DFT results

Compound  Case  Functional  Remark  Result
Al(CH3)2 adsorbate on Al3Ta(110), Al-terminated  -  RPBE//rev-vdW-DF2  the same calculation in rev-vdW-DF2 missed its lab check  reaction energy of formation from solid aluminum, gaseous CH4 and gaseous H2 1.28 eV
Cl dopant at the O site of amorphous In-Ga-O with cation ratio In:Ga = 1:1  on a threefold O site with Ga (1.88, 1.90 Å) and In (2.18 Å) neighbors in the defect-free host, Fermi energy at the conduction band edge, with respect to ½Cl2 and ½O2  HSE06 (relaxed in HSE06)  a learned potential made the glass; not checked against measurements; one site in one model; may include the glass's own relaxation  defect formation energy, q = +1 2.47 eV; defect formation energy, q = -1 3.96 eV